When As2 Au1 Sb1 (R3m) is calculated with DFT-r2SCAN, the interband ε2 (3 eV) is 5.8 and the interband ε2 (5 eV) is 2.0.
When Rh2 Sc3 Si3 (Cmcm) is calculated with DFT-r2SCAN, the interband ε2 (0.5 eV) is 33, the interband ε2 (0.75 eV) is 39, the interband ε2 (1 eV) is 26, the interband ε2 (1.25 eV) is 25, the interband ε2 (1.5 eV) is 24 and the interband ε2 (2 eV) is 16.